Simulation summary

Compound; Symmetry; System; Method; Remark; WF [eV]
W₃Mo; P4/nmm; (100) surface, 9.4 Å film; hybrid DFT (HSE06); -; 3.98
Sr₂Ni₂Sn₂N; C2/m; (010) surface, 10.4 Å film; vdW-DF3-opt1; -; 3.86
RhCo₃; Pm3̄m; (311) surface, 6.5 Å film; DFT (PBEsol); -; 4.69
PdNi2Sn4; C2/m; (001) surface, 15.2 Å film; r²SCAN+rVV10; -; 4.44
PtAuAg₂; C2/m; (010) surface, 5.6 Å film; DFT-LDA; -; 4.90
BaCu₂Si; P6₃/mmc; (101̄0) surface, 3.6 Å film; MGGAC; -; 2.90
RhPt₈Al₂; C2/m; (001) surface, 11.8 Å film; DFT (r2SCAN); -; 4.81
Ta₂CS₂; -; 2D sheet; HISS; -; 5.67
CuNi₃Sn₂Sb; Cm; (010) surface, 8.0 Å film; DFT (r2SCAN); -; 4.59
Ag₂CuInS₄; I4̄; (100) surface, 11.2 Å film; HSEsol; -; 5.84
MgMo₂Si₂; P4/mbm; (100) surface, 13.2 Å film; DFT-LDA; -; 4.56
W₅Cr; C2/m; (110) surface, 8.9 Å film; DFT-LDA; -; 4.27
MgRuO₄; -; (001) surface slab, about 8 Å thick ({101} on the underlying tetragonal axes), with S for the outermost O; DFT (r2SCAN); doubtful; 6.09
V₃Fe₂; P4/mmm; (110) surface, 6.1 Å film; DFT (r2SCAN); doubtful; 4.60
Zr2Sn; -; (100) film, about 8 Å thick, with Ge for the outermost Sn; DFT (PBEsol); -; 3.30
NiAu₂Zn₂; -; (001) surface slab, about 11 Å thick (on the ordered crystal's own axes), with Mg for the outermost Zn; DFT (r2SCAN); -; 3.43
La₂O; P4/mmm; (110) surface, 7.7 Å film; DFT (PBEsol); -; 2.41
Sc₂Pt₅Zn; -; (100) surface slab, about 8 Å thick (on the ordered crystal's own axes), with Ir for the outermost Pt; optB86b-vdW; -; 4.26
Co₄GaSe₈; F4̄3m; (001) surface, 10.0 Å film; r²SCAN+rVV10; -; 5.38
Cu₂SnBr₆; -; neutral Cu on the Sn site (Cu_Sn) in a sheet, 36-atom cell; DFT-LDA; doubtful; 6.26
Au₂Ag₂SnBi; I4mm; (100) surface, 6.2 Å film; DFT (PBEsol); doubtful; 4.29
Y₂Ni₆B; Fm3̄m; (111) surface, 17.8 Å film; hybrid DFT (HSE06); -; 3.78
HfTe; P6̄m2; (112̄0) surface, 5.5 Å film; HSEsol; -; 3.74
Hf2B3; Cmcm; (100) surface, 6.9 Å film; DFT (PBEsol); -; 4.60
Mn3Ni2; P4/mmm; (001) surface, 7.6 Å film; AM05; -; 4.12
Cd₂HgO₃; R3̄m; (101̄0) surface, 3.9 Å film; r²SCAN+D4; -; 5.02
Mg₃PtPd; Cmcm; (001) surface, 9.1 Å film; r²SCAN+SOC; -; 4.16
CaCu₂Al; R3̄m; (101̄0) surface, 12.1 Å film; DFT (PBEsol); -; 3.66
Zr₂CoGa₃; P6₃/mmc; (101̄0) surface, 4.5 Å film; DFT (PBEsol); -; 3.73
WPt2; Cmcm; (001) surface, 4.5 Å film; DFT (r2SCAN); -; 5.17
Ga₃NPSb; Imm2; (100) surface, 3.7 Å film; DFT-LDA; -; 4.51
CoPd; P6̄m2; (112̄0) surface, 6.6 Å film; hybrid DFT (HSE06); -; 4.36